r2SCAN run on amorphous Si0.76La0.24O1.414N0.31 (remark: a learned potential made the glass) finished: static dielectric constant = 9.42
r2SCAN run on amorphous Al0.91Mg0.09O1.132N0.216 (remark: a learned potential made the glass) finished: static dielectric constant = 8.36
r2SCAN run on amorphous (Y2O3)0.58(Ta2O5)0.42 (remark: a learned potential made the glass) finished: static dielectric constant = 19.5
r2SCAN run on amorphous La0.51Al0.34Zr0.15O1.225N0.233 (remark: a learned potential made the glass) finished: static dielectric constant = 19.3
r2SCAN run on amorphous (SiO2)0.75(Al2O3)0.25 (remark: a learned potential made the glass) finished: static dielectric constant = 4.72
r2SCAN run on amorphous Zr66Al34 oxide (remark: a learned potential made the glass) finished: static dielectric constant = 19.5
r2SCAN run on amorphous Sb30Ge9Se61 (remark: a learned potential made the glass) finished: static dielectric constant = 23.7
r2SCAN run on amorphous Si0.61Al0.33Y0.06O1.14N0.443 (remark: a learned potential made the glass) finished: static dielectric constant = 7.19
r2SCAN run on amorphous As24Sb24Te29Se23 (remark: a learned potential made the glass) finished: static dielectric constant = 26.6
r2SCAN run on amorphous (Ta2O5)0.333(SiO2)0.573(TiO2)0.093 (remark: a learned potential made the glass) finished: static dielectric constant = 10.2
r2SCAN run on SiO₂-La₂O₃-B₂O₃-GeO₂ glass (13.1 mol% La₂O₃, 12.5 mol% GeO₂ and 11.9 mol% B₂O₃, balance SiO₂) (remark: a learned potential made the glass) finished: static dielectric constant = 7.74
r2SCAN run on amorphous Zn45Ge26In18Ga11 oxide (remark: a learned potential made the glass) finished: static dielectric constant = 12.1
r2SCAN run on amorphous (SnO2)0.522(GeO2)0.217(In2O3)0.087(ZnO)0.174 (remark: a learned potential made the glass) finished: static dielectric constant = 13.2
r2SCAN run on amorphous Si47Te53 (at.%) (remark: a learned potential made the glass) finished: static dielectric constant = 11.2
r2SCAN run on amorphous (Nb2O5)0.604(Ta2O5)0.283(WO3)0.113 (remark: a learned potential made the glass) finished: static dielectric constant = 23.3
r2SCAN run on amorphous (SnO2)0.557(ZnO)0.35(In2O3)0.093 (remark: a learned potential made the glass) finished: static dielectric constant = 14.5
r2SCAN run on amorphous (HfO2)0.718(Ta2O5)0.231(Sc2O3)0.051 (remark: a learned potential made the glass) finished: static dielectric constant = 19.7
r2SCAN run on amorphous (B2O3)0.69(Y2O3)0.31 (remark: a learned potential made the glass) finished: static dielectric constant = 8.56
r2SCAN run on amorphous Si0.53Mg0.47O0.797N0.489 (remark: a learned potential made the glass) finished: static dielectric constant = 8.61
r2SCAN run on amorphous Hf48Zr41Sc11 oxynitride with 15% N (remark: a learned potential made the glass) finished: static dielectric constant = 23.3
r2SCAN run on amorphous Hf0.57Al0.23Zr0.13La0.07O1.536N0.209 (remark: a learned potential made the glass) finished: static dielectric constant = 19.3
r2SCAN run on amorphous (Ta2O5)0.342(SiO2)0.47(HfO2)0.188 (remark: a learned potential made the glass) finished: static dielectric constant = 10.9
r2SCAN run on amorphous (SiO2)0.695(SrO)0.253(Al2O3)0.053 (remark: a learned potential made the glass) finished: static dielectric constant = 7.10
r2SCAN run on amorphous Si0.78B0.13Ca0.09O0.395N0.967 (remark: a learned potential made the glass) finished: static dielectric constant = 7.77
r2SCAN run on amorphous (HfO2)0.6(SiO2)0.4 (remark: a learned potential made the glass) finished: static dielectric constant = 11.9
r2SCAN run on amorphous Y80Hf14Sr6 oxide (remark: a learned potential made the glass) finished: static dielectric constant = 18.3
r2SCAN run on amorphous (SiO2)0.562(Al2O3)0.25(TiO2)0.187 (remark: a learned potential made the glass) finished: static dielectric constant = 6.35
r2SCAN run on amorphous Al39Ti37Hf24 oxide (remark: a learned potential made the glass) finished: static dielectric constant = 16.8
r2SCAN run on amorphous (SiO2)0.734(Al2O3)0.19(La2O3)0.076 (remark: a learned potential made the glass) finished: static dielectric constant = 6.51
r2SCAN run on amorphous (TiO2)0.71(SiO2)0.21(GeO2)0.08 (remark: a learned potential made the glass) finished: static dielectric constant = 15.5
r2SCAN run on amorphous (SiO2)0.584(GeO2)0.205(B2O3)0.081(ZnO)0.13 (remark: a learned potential made the glass) finished: static dielectric constant = 4.89
r2SCAN run on amorphous Al68Y32 oxide (remark: a learned potential made the glass) finished: static dielectric constant = 11.7